Computed values

Crystal & Space group & System & Method & Remark & Direct non-radiative multiphonon capture cross-section for electrons at 300 K, defect initially in charge state 0 [cm²] \\
\hline
anatase TiO$_2$ & #141 & substitutional Sc on the Ti site, spin magnetic moments of 1 and 0 μB in charge states 0 and -1, respectively & r2SCAN + one-dimensional multiphonon theory with HSE06 coupling & the same atoms are lower as another defect; other routes probably dominate; such values missed their lab check badly, and real capture can be far faster & 8e-23 \\